With HSE06 on r²SCAN geometries, we obtain for an O atom (bonded to 1 Ga and 2 Zn; to 1 Ga and 3 Zn without the defect; 2.83 Å from the defect) at interstitial H (charge -1; as H on metal; nearest metals Ga at 1.6 Å, Zn at 1.8 Å, Zn at 2.9 Å, Ga at 3.1 Å and Zn at 3.5 Å) in InGaZnO4 in the amorphous phase (remark: such values missed their lab check; a learned potential made the glass; usually not the lowest form at this charge; includes a lasting rearrangement of the glass) a quadrupole coupling C_Q of ¹⁷O of 5.01 MHz.